Simulation summary

Within GFN1-xTB (tight binding), In$_8$NP$_7$ [P$\bar{4}$m2] is found to have a Hill-averaged shear modulus G$_H$ of 25.60 GPa, an isotropic Young's modulus in the Voigt–Reuss–Hill (VRH) scheme of 68.07 GPa, a C11 of 106.3 GPa, a C12 of 40.49 GPa, a C13 of 54.39 GPa and a C33 of 89.00 GPa.
Within PET-OMAD-S (machine-learned potential), Al$_2$CuPd [Fm$\bar{3}$m] is found to have a Hill-averaged shear modulus G$_H$ of 30.12 GPa, an isotropic Young's modulus in the Voigt–Reuss–Hill (VRH) scheme of 84.20 GPa, a C11 of 144.6 GPa, a C12 of 133.2 GPa, a C44 of 75.42 GPa and a Poisson's ratio (Hill) of 0.398.
PtZnMoTa [Pmmm] was studied in MACE-MPA-0 (machine-learned potential), where its Hill-averaged shear modulus G$_H$ equals 78.02 GPa, its isotropic Young's modulus in the Voigt–Reuss–Hill (VRH) scheme equals 210.5 GPa, its Poisson's ratio (Hill) equals 0.349, its aggregate compressional wave velocity V$_P$ equals 4.829 km/s, its transverse acoustic velocity v$_T$ in polycrystalline form equals 2.327 km/s and its Debye temperature from elastic constants equals 312.5 K.
Within MACE-MPA-0 (machine-learned potential), HfV2B6 [P6/mmm] is found to have a Hill-averaged shear modulus G$_H$ of 223.8 GPa, an isotropic Young's modulus in the Voigt–Reuss–Hill (VRH) scheme of 529.9 GPa, a C11 of 607.4 GPa, a C12 of 104.0 GPa, a C13 of 157.2 GPa and a C33 of 471.2 GPa.
Within SevenNet-l3i5 (machine-learned potential), MgZn$_2$BaSi$_2$O$_8$ [P$\bar{3}$] is found to have a Hill-averaged shear modulus G$_H$ of 57.68 GPa, an isotropic Young's modulus in the Voigt–Reuss–Hill (VRH) scheme of 147.3 GPa, a C11 of 217.7 GPa, a C12 of 92.27 GPa, a C13 of 55.62 GPa and a C33 of 165.6 GPa.
Within PBEsol, AgTlS [Pnma] is found to have a Hill-averaged shear modulus G$_H$ of 12.11 GPa, an isotropic Young's modulus in the Voigt–Reuss–Hill (VRH) scheme of 32.14 GPa, a Poisson's ratio (Hill) of 0.327, an aggregate compressional wave velocity V$_P$ of 2.383 km/s and a transverse acoustic velocity v$_T$ in polycrystalline form of 1.208 km/s.
Within HSE06, inverse Heusler GaFeMn$_2$ [F$\bar{4}$3m] (remark: doubtful) is found to have a Hill-averaged shear modulus G$_H$ of 36.56 GPa, an isotropic Young's modulus in the Voigt–Reuss–Hill (VRH) scheme of 94.29 GPa, a C11 of 86.81 GPa, a C12 of 68.64 GPa, a C44 of 83.27 GPa and a Poisson's ratio (Hill) of 0.290.
GaZnCa [P6$_3$/mmc] was studied in PET-OMAD-S (machine-learned potential), where its Hill-averaged shear modulus G$_H$ equals 38.73 GPa, its isotropic Young's modulus in the Voigt–Reuss–Hill (VRH) scheme equals 90.96 GPa, its C11 equals 129.8 GPa, its C12 equals 22.87 GPa, its C13 equals 23.33 GPa and its C33 equals 54.13 GPa.
Within PET-OMat-S (machine-learned potential), YNiGa2 [R-3m] is found to have a Hill-averaged shear modulus G$_H$ of 44.04 GPa, an isotropic Young's modulus in the Voigt–Reuss–Hill (VRH) scheme of 113.3 GPa, a C11 of 179.7 GPa, a C12 of 74.27 GPa, a C13 of 44.54 GPa and a C33 of 130.2 GPa.
Within SevenNet-l3i5 (machine-learned potential), KB$_2$TaO$_6$ [R$\bar{3}$] is found to have a Hill-averaged shear modulus G$_H$ of 31.91 GPa, an isotropic Young's modulus in the Voigt–Reuss–Hill (VRH) scheme of 78.10 GPa, a C11 of 177.0 GPa, a C12 of 8.47 GPa, a C13 of 24.37 GPa and a C33 of 40.85 GPa.
SnCdCs$_2$I$_6$ [Fm$\bar{3}$m] was studied in PET-OMat-S (machine-learned potential), where its Hill-averaged shear modulus G$_H$ equals 6.47 GPa, its isotropic Young's modulus in the Voigt–Reuss–Hill (VRH) scheme equals 17.17 GPa, its C11 equals 28.81 GPa, its C12 equals 10.31 GPa, its C44 equals 5.08 GPa and its Poisson's ratio (Hill) equals 0.326.
Within PBEsol, ordered Sr$_2$OI$_{0.5}$Br$_{1.5}$ [Cm] is found to have a Hill-averaged shear modulus G$_H$ of 10.08 GPa, an isotropic Young's modulus in the Voigt–Reuss–Hill (VRH) scheme of 27.46 GPa, a maximum zone-centre vibrational frequency of the computational cell of 463.7 cm-1, an energy of mixing ΔE$_{mix}$ (reference states: Sr$_2$OI$_2$ and Sr$_2$OBr$_2$, both in space group Ibam) of 7.328 meV/atom, a Poisson's ratio (Hill) of 0.362 and an aggregate compressional wave velocity V$_P$ of 3.215 km/s.
Within PET-OMat-S (machine-learned potential), Ni$_4$Ir [I4/m] is found to have a Hill-averaged shear modulus G$_H$ of 98.21 GPa, an isotropic Young's modulus in the Voigt–Reuss–Hill (VRH) scheme of 256.6 GPa, a C11 of 323.4 GPa, a C12 of 158.0 GPa, a C13 of 180.5 GPa and a C33 of 304.4 GPa.
Ga$_2$BaAs$_2$ [R$\bar{3}$m] was studied in PBEsol, where its Hill-averaged shear modulus G$_H$ equals 35.12 GPa, its isotropic Young's modulus in the Voigt–Reuss–Hill (VRH) scheme equals 86.35 GPa, its C11 equals 103.8 GPa, its C12 equals 23.03 GPa, its C13 equals 32.20 GPa and its C33 equals 96.37 GPa.
NiNbGe [P4/nmm] was studied in PET-OMat-S (machine-learned potential), where its Hill-averaged shear modulus G$_H$ equals 84.08 GPa, its isotropic Young's modulus in the Voigt–Reuss–Hill (VRH) scheme equals 218.8 GPa, its C11 equals 261.7 GPa, its C12 equals 144.5 GPa, its C13 equals 134.7 GPa and its C33 equals 298.9 GPa.
ZnSrP [C2/m] was studied in PBEsol, where its Hill-averaged shear modulus G$_H$ equals 27.96 GPa, its isotropic Young's modulus in the Voigt–Reuss–Hill (VRH) scheme equals 71.97 GPa, its Poisson's ratio (Hill) equals 0.287, its aggregate compressional wave velocity V$_P$ equals 4.582 km/s and its transverse acoustic velocity v$_T$ in polycrystalline form equals 2.506 km/s.
Within PET-MAD-S 1.6 (machine-learned potential), Cd$_4$Mg$_2$S$_3$Se$_3$ [P3m1] is found to have a Hill-averaged shear modulus G$_H$ of 17.14 GPa, an isotropic Young's modulus in the Voigt–Reuss–Hill (VRH) scheme of 46.48 GPa, a C11 of 78.17 GPa, a C12 of 44.31 GPa, a C13 of 38.98 GPa and a C33 of 84.18 GPa.
Within MACE-MPA-0 (machine-learned potential), TaTiHfN$_3$ [I4mm] is found to have a Hill-averaged shear modulus G$_H$ of 116.7 GPa, an isotropic Young's modulus in the Voigt–Reuss–Hill (VRH) scheme of 308.7 GPa, a C11 of 496.5 GPa, a C12 of 276.3 GPa, a C13 of 186.2 GPa and a C33 of 379.2 GPa.
ordered Ba$_{0.5}$Sr$_{0.5}$Mg$_2$AuAg [Amm2] was studied in MACE-MPA-0 (machine-learned potential), where its Hill-averaged shear modulus G$_H$ equals 16.21 GPa, its isotropic Young's modulus in the Voigt–Reuss–Hill (VRH) scheme equals 42.47 GPa, its maximum zone-centre vibrational frequency of the computational cell equals 231.2 cm-1, its energy of mixing ΔE$_{mix}$ (reference states: BaMg$_2$AuAg and SrMg$_2$AuAg, both in space group I4mm) equals 1.898 meV/atom, its Poisson's ratio (Hill) equals 0.310 and its aggregate compressional wave velocity V$_P$ equals 3.122 km/s.
AgLi$_3$Ge$_2$O$_6$ [P2$_1$] was studied in SevenNet-0 (machine-learned potential), where its Hill-averaged shear modulus G$_H$ equals 24.99 GPa, its isotropic Young's modulus in the Voigt–Reuss–Hill (VRH) scheme equals 66.35 GPa, its maximum zone-centre vibrational frequency of the computational cell equals 768.7 cm-1, its Poisson's ratio (Hill) equals 0.327, its aggregate compressional wave velocity V$_P$ equals 4.858 km/s and its transverse acoustic velocity v$_T$ in polycrystalline form equals 2.461 km/s.
VWSi$_2$ [P4mm] was studied in PET-OMAD-S (machine-learned potential), where its Hill-averaged shear modulus G$_H$ equals 113.5 GPa, its isotropic Young's modulus in the Voigt–Reuss–Hill (VRH) scheme equals 287.5 GPa, its C11 equals 289.9 GPa, its C12 equals 162.4 GPa, its C13 equals 144.6 GPa and its C33 equals 365.0 GPa.
Within PET-MAD-S 1.6 (machine-learned potential), PtKRbC$_2$ [P3m1] is found to have a Hill-averaged shear modulus G$_H$ of 18.24 GPa, an isotropic Young's modulus in the Voigt–Reuss–Hill (VRH) scheme of 47.84 GPa, a C11 of 47.53 GPa, a C12 of 26.12 GPa, a C13 of 4.54 GPa and a C33 of 292.1 GPa.
Ag2ZnGeS2Se2 [Fmm2] was studied in PET-OMAD-S (machine-learned potential), where its Hill-averaged shear modulus G$_H$ equals 19.29 GPa, its isotropic Young's modulus in the Voigt–Reuss–Hill (VRH) scheme equals 52.40 GPa, its Poisson's ratio (Hill) equals 0.358, its aggregate compressional wave velocity V$_P$ equals 4.052 km/s, its transverse acoustic velocity v$_T$ in polycrystalline form equals 1.905 km/s and its Debye temperature from elastic constants equals 226.2 K.
Sr2BeSb2 [Cmc21] was studied in PET-OMat-S (machine-learned potential), where its Hill-averaged shear modulus G$_H$ equals 16.14 GPa, its isotropic Young's modulus in the Voigt–Reuss–Hill (VRH) scheme equals 41.45 GPa, its Poisson's ratio (Hill) equals 0.284, its aggregate compressional wave velocity V$_P$ equals 3.496 km/s, its transverse acoustic velocity v$_T$ in polycrystalline form equals 1.920 km/s and its Debye temperature from elastic constants equals 199.8 K.
Within PET-OMat-S (machine-learned potential), PdRuLa$_2$ [P4/mmm] is found to have a Hill-averaged shear modulus G$_H$ of 18.11 GPa, an isotropic Young's modulus in the Voigt–Reuss–Hill (VRH) scheme of 50.42 GPa, a C11 of 132.6 GPa, a C12 of 46.78 GPa, a C13 of 54.06 GPa and a C33 of 125.6 GPa.
SnAl$_2$CdO$_6$ [P$\bar{3}$m1] was studied in SevenNet-0+D3(BJ) (machine-learned potential), where its Hill-averaged shear modulus G$_H$ equals 48.86 GPa, its isotropic Young's modulus in the Voigt–Reuss–Hill (VRH) scheme equals 127.5 GPa, its C11 equals 228.5 GPa, its C12 equals 104.5 GPa, its C13 equals 86.59 GPa and its C33 equals 95.91 GPa.
Within PET-OMat-S (machine-learned potential), Ga5N2PAs2 [R3m] is found to have a Hill-averaged shear modulus G$_H$ of 42.58 GPa, an isotropic Young's modulus in the Voigt–Reuss–Hill (VRH) scheme of 108.7 GPa, a C11 of 131.2 GPa, a C12 of 52.46 GPa, a C13 of 45.33 GPa and a C33 of 185.4 GPa.
Within SevenNet-l3i5 (machine-learned potential), ordered Mg$_{0.5}$Zn$_{0.5}$Se [R3m] is found to have a Hill-averaged shear modulus G$_H$ of 16.58 GPa, an isotropic Young's modulus in the Voigt–Reuss–Hill (VRH) scheme of 44.54 GPa, a C11 of 73.78 GPa, a C12 of 35.11 GPa, a C13 of 31.62 GPa and a C33 of 81.89 GPa.
Within EAM (force field), Al$_7$Ag [Cmmm] is found to have a Hill-averaged shear modulus G$_H$ of 26.30 GPa, an isotropic Young's modulus in the Voigt–Reuss–Hill (VRH) scheme of 71.73 GPa, a Poisson's ratio (Hill) of 0.364, an aggregate compressional wave velocity V$_P$ of 5.761 km/s, a transverse acoustic velocity v$_T$ in polycrystalline form of 2.667 km/s and a Debye temperature from elastic constants of 350.2 K.
Within PET-OMat-S (machine-learned potential), Sc2AgCu [Cmcm] is found to have a Hill-averaged shear modulus G$_H$ of 28.45 GPa, an isotropic Young's modulus in the Voigt–Reuss–Hill (VRH) scheme of 76.34 GPa, a Poisson's ratio (Hill) of 0.342, an aggregate compressional wave velocity V$_P$ of 4.526 km/s, a transverse acoustic velocity v$_T$ in polycrystalline form of 2.220 km/s and a Debye temperature from elastic constants of 279.2 K.
ordered K$_2$Se$_{0.5}$Te$_{0.5}$ [P4/mmm] was studied in PBEsol, where its Hill-averaged shear modulus G$_H$ equals 7.70 GPa, its isotropic Young's modulus in the Voigt–Reuss–Hill (VRH) scheme equals 19.85 GPa, its C11 equals 25.52 GPa, its C12 equals 11.15 GPa and its C13 equals 9.99 GPa.
Within PET-OMat-S (machine-learned potential), ZnLuLaCa [I4/mmm] is found to have a Hill-averaged shear modulus G$_H$ of 18.71 GPa, an isotropic Young's modulus in the Voigt–Reuss–Hill (VRH) scheme of 46.62 GPa, a C11 of 60.32 GPa, a C12 of 17.78 GPa, a C13 of 20.04 GPa and a C33 of 41.86 GPa.